Calculated properties

- a regular Si-Si bond near the interface of SiO2 on relaxed Si0.25Ge0.75(001), 0.4 Å into the Si0.25Ge0.75 from interface 1, at a site bonded to 1 Ge + 1 O + 2 Si: r2SCAN meta-GGA (remark: one site in one model; shallow levels aren't counted) stable charge from the valence band maximum to the conduction band minimum of Si0.25Ge0.75 0.00 e